First-principles data

According to r2SCAN, an O vacancy near the interface of m-ZrO2(001) on a-SiO2 (3.5 Å into the amorphous SiO2 from interface 2, at a site bonded to 2 Si) (remark: one site in one model; a metastable level in HSE06; a nearby site is lower; a lower state of another sort isn't counted; includes a wider rearrangement of the stack; the same calculation in HSE06 missed its lab check) has a (+2/+1) charge transition level above the VBM of monoclinic ZrO2 of 2.34 eV.